Calculated properties

Crystal & Space group & Case & Theory & Remark & Result \\
\hline
CdSe & Fm3̄m & (001) slab, 14.3 Å film & DFT-PBEsol & doubtful & density of electronic states g(E) within roughly 0.2 eV on either side of the Fermi level 0.175 states/eV per atom \\
CrB-type SrSi & - & - & DFT-PBEsol & - & density of electronic states g(E) within roughly 0.2 eV on either side of the Fermi level 0.394 states/eV per atom; Fermi-surface average of v_F 3.834 10⁵ m/s \\